First-principles data

| crystal | system | functional | remark | result |
|---|---|---|---|---|
| cation-deficient wurtzite Al0.75Sc0.25N with 4.17% of cation sites vacant to compensate Hf on 12.5% of cation sites | fully relaxed, single Al28Sc12Hf6N48 SQS | LDA | - | ε⊥(0) relative to c at fixed strain 10.38; ε33^S (static) 18.65 |
| t-HfO2 (110) slab in vacuum (P42/nmc, 6 cation layers) | Miller indices referred to a 3.6 × 3.6 × 5.2 Å cell, 3 H2O adsorbed per 26 Å² surface cell on each side | HSE06 on r2SCAN+rVV10 geometries | not checked against measurements | formation energy relative to monoclinic P21/c bulk and gas-phase H2O at 0 K 45.7 meV per cation; E_rel of the parent crystal (reference: bulk monoclinic P21/c) 154.7 meV per cation |